{"formula": "amorphous InGaZnO4 of low density (5.53 g/cm³)", "case": "O atom (bonded to 2 In, 1 Ga and 1 Zn; 3.56 Å from the defect) at interstitial H (charge +1; as a hydroxyl; nearest metals Ga at 2.4 Å, Ga at 2.5 Å, In at 2.7 Å, Ga at 2.8 Å and In at 3.5 Å)", "xc": "HSE06 on r2SCAN geometries", "remark": "such values missed their lab check; a learned potential made the glass", "C_Q(¹⁷O) [MHz]": -2.23}